Calculated properties

[rev-vdW-DF2] NiTiCl6 (R3): volume = 22.1 Å³/atom
[rev-vdW-DF2] GeBiSbSe4 (R3m): volume = 26.6 Å³/atom
[GGA-PBE] AuAl (P21/m): volume = 17.5 Å³/atom
[GGA-PBEsol] Si5C (I-4m2): volume = 16.4 Å³/atom